With CHGNet 0.3.0 (machine-learned potential), we obtain for an ultrathin sheet of GeSSe (uniaxial ΔL/L_0 = +2.4% along the in-plane direction orthogonal to a shortest lattice vector) a lowest Γ-point phonon frequency excluding acoustic modes (imaginary reported as negative) of -37.96 cm-1.
With rSCAN, we obtain for In3La [Pm-3m] (remark: doubtful) a mean magnitude of the group velocity on the Fermi surface of 6.228 10⁵ m/s.
Calculations on Cu3NiCo2 [P-3m1] with MACE-MPA-0 (machine-learned potential) yield a G_H of 65.31 GPa, an E_Hill of 172.0 GPa, an elastic stiffness coefficient c11 of 281.1 GPa, an elastic stiffness coefficient c12 of 117.7 GPa, an elastic stiffness coefficient c13 of 80.44 GPa and an elastic stiffness coefficient c33 of 289.2 GPa.
Calculations on Sc5InN6 [P-3m1] with DFT (PBEsol) yield a lowest Γ-point phonon frequency excluding acoustic modes (imaginary reported as negative) of 91.49 cm-1.